LDA on r2SCAN+rVV10 geometries gives a free-standing (112) film of 8 cation layers cut from tetragonal (P42/nmc) HfO2 (indexed on a 3.6 × 3.6 × 5.2 Å cell, with 1 NH3 taken up on each face per 36 Å² cell) (remark: not checked against measurements) a polymorph energy of the bulk from which the slab was cut, measured from the monoclinic (P21/c) bulk of 114.6 meV per cation.